| Crystal | Symmetry | Case | Theory | Result |
|---|---|---|---|---|
| ordered GeTe$_{0.5}$S$_{0.5}$ | - | isolated sheet | DFT-PBE | E$_{form}$ -0.11 eV per atom |
| ordered In$_{0.5}$Ga$_{0.5}$S | P3m1 | isolated sheet, 1L | PET-MAD-S 1.6+D3(BJ) (machine-learned potential) | energy of cleavage 0.30 J/m² |